Calculated properties

crystal & symmetry & case & method & result \\
\hline
Ti$_4$CrAlC$_2$ & P$\bar{6}$m2 & - & HISS & electronic density of states near the Fermi level (within about 0.4 eV) 0.315 states/eV per atom; DOS spin polarization near E$_F$ 34.22 %; largest local magnetic moment (spin contribution) 4.416 Bohr magnetons \\
Ca2MgZn4Ge3 & P-4m2 & Ag substituting for Mg, 1 in 4 & HISS & electronic density of states near the Fermi level (within about 0.4 eV) 0.165 states/eV per atom \\
Ta$_2$Ag & P$\bar{1}$ & - & rMS-RPBEl & electronic density of states near the Fermi level (within about 0.4 eV) 0.792 states/eV per atom \\
LaPdSi & I41md & Gd substituting for La, 25% Gd & PBEsol+U & electronic density of states near the Fermi level (within about 0.4 eV) 0.663 states/eV per atom; DOS spin polarization near E$_F$ 2.52 %; total spin magnetic moment of the cell 7.255 Bohr magnetons; largest local magnetic moment (spin contribution) 6.928 Bohr magnetons \\
Y2ScGa2 & P4/mbm & neutral Ga vacancy, 30-atom cell & r²SCAN-L & electronic density of states near the Fermi level (within about 0.4 eV) 0.914 states/eV per atom \\
La$_2$Cu$_2$Ga & P4/mbm & indium replacing gallium, site fraction 1/6 & HSE06 hybrid DFT & electronic density of states near the Fermi level (within about 0.4 eV) 0.592 states/eV per atom \\
Nb$_3$Mo$_3$Al$_2$C$_4$ & P3m1 & neutral missing carbon atom (site 4 of 4), 48 atoms per supercell & HISS & electronic density of states near the Fermi level (within about 0.4 eV) 0.368 states/eV per atom \\
ordered Ba$_{0.5}$Sr$_{0.5}$ZnSn & P$\bar{3}$m1 & neutral missing tin atom, 24 atoms per supercell & DFT (PBEsol) & electronic density of states near the Fermi level (within about 0.4 eV) 0.423 states/eV per atom \\
Ta$_2$V$_3$Co & R$\bar{3}$m & neutral cobalt-on-vanadium antisite defect, 24 atoms per supercell & r2SCAN meta-GGA & electronic density of states near the Fermi level (within about 0.4 eV) 1.078 states/eV per atom \\
PtAl$_3$ & Cmcm & neutral missing platinum atom, 32 atoms per supercell & LAK & electronic density of states near the Fermi level (within about 0.4 eV) 0.265 states/eV per atom \\
Zr8MoWGe6 & I-42m & - & HSE06 hybrid DFT & electronic density of states near the Fermi level (within about 0.4 eV) 0.397 states/eV per atom; alloy formation enthalpy from the I4/mcm parent compounds Zr$_4$MoGe$_3$ and Zr$_4$WGe$_3$ -0.296 meV/atom \\
Y$_3$Pd$_8$Cu & Cm & - & DFT (PBEsol) & electronic density of states near the Fermi level (within about 0.4 eV) 0.541 states/eV per atom \\